a-InGaO (In:Ga = 3:1), In atom (bonded to 5 O at 2.02 to 2.34 Å), defect-free, quenched sample 1 by r2SCAN with semicore states (remark: such values missed their lab check, which had only other elements; a learned potential made the glass) → quadrupole coupling C_Q of ¹¹⁵In -189 MHz
In-Ga-Zn oxide (amorphous, 4:1:1 metal atomic ratio), In atom (bonded to 5 O and 1 H; to 6 O without the defect; 2.28 Å from the defect) at an O vacancy holding one H (charge +1; as H on metal; the missing O was bonded to 2 In, 1 Ga and 1 Zn; nearest metals Ga at 2.0 Å, Zn at 2.2 Å, In at 2.4 Å, In at 2.6 Å and In at 2.8 Å) by HSE06 on r2SCAN geometries (remark: such values missed their lab check, which had only other elements; a learned potential made the glass) → quadrupole coupling C_Q of ¹¹⁵In 280 MHz
In-Ga-Zn oxide (amorphous, 5:1:6 metal atomic ratio), In atom (bonded to 4 O; 2.20 Å from the defect) at an O vacancy (charge +2; the missing O was bonded to 2 In and 2 Zn; nearest metals In at 2.2 Å, Zn at 2.2 Å, Zn at 2.2 Å, In at 2.3 Å and Zn at 3.6 Å) by HSE06 on r2SCAN geometries (remark: such values missed their lab check, which had only other elements; a learned potential made the glass; includes a lasting rearrangement of the glass) → quadrupole coupling C_Q of ¹¹⁵In -338 MHz
In-Ga-Zn oxide (amorphous, 1:1:4 metal atomic ratio), In atom (bonded to 5 O at 2.12 to 2.37 Å), defect-free, quenched sample 3 by HSE06 on r2SCAN geometries (remark: such values missed their lab check, which had only other elements; a learned potential made the glass) → quadrupole coupling C_Q of ¹¹⁵In -207 MHz
a-InZnO (In:Zn = 2:1), In atom (bonded to 6 O; 3.68 Å from the defect) at an O vacancy holding two H (charge 0; as two H on metals; the missing O was bonded to 4 In; nearest metals In at 2.1 Å, In at 2.2 Å, In at 2.7 Å, In at 3.0 Å and In at 3.5 Å) by LAK on r2SCAN geometries (remark: such values missed their lab check, which had only other elements; a learned potential made the glass; the structure isn't a minimum in HSE06) → quadrupole coupling C_Q of ¹¹⁵In -76 MHz
amorphous In-Ga oxide (In:Ga = 1:1), In atom (bonded to 5 O; 3.58 Å from the defect) at an O vacancy (charge 0; the missing O was bonded to 3 Ga; nearest metals Ga at 1.5 Å, Ga at 1.7 Å, Ga at 2.5 Å, In at 3.0 Å and Ga at 3.3 Å) by LAK on r2SCAN geometries (remark: such values missed their lab check, which had only other elements; a learned potential made the glass) → quadrupole coupling C_Q of ¹¹⁵In 70 MHz
a-InZnO (In:Zn = 5:1), In atom (bonded to 5 O at 2.07 to 2.28 Å), defect-free, quenched sample 2 by r2SCAN with semicore states (remark: such values missed their lab check, which had only other elements; a learned potential made the glass) → quadrupole coupling C_Q of ¹¹⁵In 107 MHz
amorphous In-Ga-Zn oxide (In:Ga:Zn = 10:1:1), In atom (bonded to 6 O; to 5 O without the defect; 3.52 Å from the defect) at interstitial H (charge -1; as H on metal; nearest metals In at 1.8 Å, In at 1.9 Å, Ga at 3.1 Å, Ga at 3.3 Å and In at 3.3 Å) by DFT-r2SCAN (remark: such values missed their lab check, which had only other elements; a learned potential made the glass; usually not the lowest form at this charge; includes a lasting rearrangement of the glass) → quadrupole coupling C_Q of ¹¹⁵In -103 MHz, field-gradient asymmetry η 0.72
In-Ga-Zn oxide (amorphous, 1:3:2 metal atomic ratio), In atom (bonded to 5 O; 2.85 Å from the defect) at interstitial H (charge -1; as a hydroxyl; nearest metals Zn at 2.4 Å, Zn at 2.5 Å, Zn at 2.8 Å, In at 2.9 Å and Ga at 2.9 Å) by LAK on r2SCAN geometries (remark: such values missed their lab check, which had only other elements; a learned potential made the glass; metals trap two of the electrons, and in HSE06 such forms are almost never as stable as charge +1) → quadrupole coupling C_Q of ¹¹⁵In -279 MHz
underdense amorphous InGaZnO₄ of density 5.24 g/cm³, In atom (bonded to 5 O; 3.43 Å from the defect) at an O vacancy holding one H (charge -1; as H on metal; the missing O was bonded to 2 In and 1 Zn; nearest metals In at 1.6 Å, In at 1.8 Å, Zn at 2.2 Å, Zn at 2.6 Å and In at 3.4 Å) by HSE06 on r2SCAN geometries (remark: such values missed their lab check, which had only other elements; a learned potential made the glass; metals trap two of the electrons, and in HSE06 such forms are almost never as stable as charge +1) → quadrupole coupling C_Q of ¹¹⁵In 110 MHz
In-Ga-Zn oxide (amorphous, 2:2:1 metal atomic ratio), In atom (bonded to 5 O; 3.87 Å from the defect) at interstitial H (charge -1; as H on metal; nearest metals In at 1.9 Å, In at 1.9 Å, Zn at 3.0 Å, Ga at 3.3 Å and In at 3.4 Å) by HSE06 on r2SCAN geometries (remark: such values missed their lab check, which had only other elements; a learned potential made the glass; usually not the lowest form at this charge) → quadrupole coupling C_Q of ¹¹⁵In 240 MHz
amorphous In-Zn oxide (In:Zn = 1:3), In atom (bonded to 6 O at 2.15 to 2.22 Å), defect-free, quenched sample 1 by DFT-r2SCAN (remark: such values missed their lab check, which had only other elements; a learned potential made the glass) → quadrupole coupling C_Q of ¹¹⁵In 78 MHz, field-gradient asymmetry η 0.32
In-Ga-Zn oxide (amorphous, 3:1:2 metal atomic ratio), In atom (bonded to 5 O; 2.86 Å from the defect) at interstitial H (charge +1; as a hydroxyl; nearest metals In at 2.4 Å, In at 2.6 Å, In at 2.8 Å, In at 2.9 Å and In at 3.4 Å) by DFT-r2SCAN (remark: such values missed their lab check, which had only other elements; a learned potential made the glass; the sign means little, as η is near 1) → quadrupole coupling C_Q of ¹¹⁵In 118 MHz, field-gradient asymmetry η 0.98
In-Ga-Zn oxide (amorphous, 2:1:2 metal atomic ratio), In atom (bonded to 4 O and 1 H; to 5 O without the defect; 2.10 Å from the defect) at an O vacancy holding one H (charge +1; as H on metal; the missing O was bonded to 3 In; nearest metals In at 2.1 Å, In at 2.1 Å, In at 2.6 Å, In at 3.3 Å and Zn at 3.5 Å) by LAK on r2SCAN geometries (remark: such values missed their lab check, which had only other elements; a learned potential made the glass; the sign means little, as η is near 1) → quadrupole coupling C_Q of ¹¹⁵In 109 MHz
In-Ga-Zn oxide (amorphous, 4:2:3 metal atomic ratio), In atom (bonded to 6 O at 2.12 to 2.38 Å), defect-free, quenched sample 2 by LAK on r2SCAN geometries (remark: such values missed their lab check, which had only other elements; a learned potential made the glass; the sign means little, as η is near 1) → quadrupole coupling C_Q of ¹¹⁵In 179 MHz
amorphous In-Zn oxide (In:Zn = 1:1), In atom (bonded to 6 O at 2.05 to 2.60 Å), defect-free, quenched sample 1 by LAK on r2SCAN geometries (remark: such values missed their lab check, which had only other elements; a learned potential made the glass; the sign means little, as η is near 1) → quadrupole coupling C_Q of ¹¹⁵In 302 MHz
In-Ga-Zn oxide (amorphous, 3:1:1 metal atomic ratio), In atom (bonded to 6 O; 3.77 Å from the defect) at an O vacancy holding one H (charge -1; as H on metal; the missing O was bonded to 2 In and 1 Ga; nearest metals Ga at 1.9 Å, In at 2.2 Å, In at 2.5 Å, In at 3.5 Å and In at 3.7 Å) by LAK on r2SCAN geometries (remark: such values missed their lab check, which had only other elements; a learned potential made the glass; it may ionize in a larger cell; metals trap two of the electrons, and in HSE06 such forms are almost never as stable as charge +1) → quadrupole coupling C_Q of ¹¹⁵In 210 MHz
In₂O₃ with an amorphous structure, In atom (bonded to 6 O; 3.92 Å from the defect) at an O vacancy holding one H (charge +1; as H on metal; the missing O was bonded to 4 In; nearest metals In at 1.9 Å, In at 2.2 Å, In at 2.3 Å, In at 2.5 Å and In at 3.7 Å) by HSE06 on r2SCAN geometries (remark: such values missed their lab check, which had only other elements; a learned potential made the glass) → quadrupole coupling C_Q of ¹¹⁵In -143 MHz
In-Ga-Zn oxide (amorphous, 2:1:3 metal atomic ratio), In atom (bonded to 4 O and 1 H; to 5 O without the defect; 1.79 Å from the defect) at an O vacancy holding one H (charge +1; as H on metal; the missing O was bonded to 2 In and 2 Zn; nearest metals In at 1.9 Å, Zn at 1.9 Å, In at 2.4 Å, Zn at 2.4 Å and Zn at 3.7 Å) by LAK on r2SCAN geometries (remark: such values missed their lab check, which had only other elements; a learned potential made the glass) → quadrupole coupling C_Q of ¹¹⁵In -274 MHz
amorphous In-Ga-Zn oxide (In:Ga:Zn = 2:1:1), In atom (bonded to 5 O; 3.57 Å from the defect) at an O vacancy (charge 0; the missing O was bonded to 3 In and 1 Ga; nearest metals In at 1.8 Å, Ga at 1.9 Å, In at 2.6 Å, In at 3.4 Å and In at 3.6 Å) by LAK on r2SCAN geometries (remark: such values missed their lab check, which had only other elements; a learned potential made the glass; the sign means little, as η is near 1) → quadrupole coupling C_Q of ¹¹⁵In -177 MHz
amorphous In-Ga-Zn oxide (In:Ga:Zn = 1:2:1), In atom (bonded to 6 O; 3.75 Å from the defect) at interstitial H (charge -1; as a hydroxyl; nearest metals Zn at 2.3 Å, Zn at 2.4 Å, Ga at 2.5 Å, In at 2.7 Å and In at 3.0 Å) by LAK on r2SCAN geometries (remark: such values missed their lab check, which had only other elements; a learned potential made the glass; metals trap two of the electrons, and in HSE06 such forms are almost never as stable as charge +1; the sign means little, as η is near 1) → quadrupole coupling C_Q of ¹¹⁵In 249 MHz
In-Ga-Zn oxide (amorphous, 3:2:1 metal atomic ratio), In atom (bonded to 6 O; 3.83 Å from the defect) at an O vacancy holding one H (charge +1; as H on metal; the missing O was bonded to 2 In and 2 Ga; nearest metals In at 2.0 Å, Ga at 2.3 Å, In at 2.3 Å, Ga at 2.4 Å and In at 2.9 Å) by DFT-r2SCAN (remark: such values missed their lab check, which had only other elements; a learned potential made the glass; the sign means little, as η is near 1) → quadrupole coupling C_Q of ¹¹⁵In -335 MHz, field-gradient asymmetry η 1
In-Ga-Zn oxide (amorphous, 1:1:2 metal atomic ratio), In atom (bonded to 6 O at 2.10 to 2.31 Å), defect-free, quenched sample 6 by DFT-r2SCAN (remark: such values missed their lab check, which had only other elements; a learned potential made the glass) → quadrupole coupling C_Q of ¹¹⁵In 317 MHz, field-gradient asymmetry η 0.10
a-InGaO (In:Ga = 2:1), In atom (bonded to 5 O; to 6 O without the defect; 2.71 Å from the defect) at an O vacancy (charge +2; the missing O was bonded to 3 In and 1 Ga; nearest metals In at 2.1 Å, Ga at 2.1 Å, In at 2.4 Å, In at 2.7 Å and Ga at 3.1 Å) by HSE06 on r2SCAN geometries (remark: such values missed their lab check, which had only other elements; a learned potential made the glass) → quadrupole coupling C_Q of ¹¹⁵In 263 MHz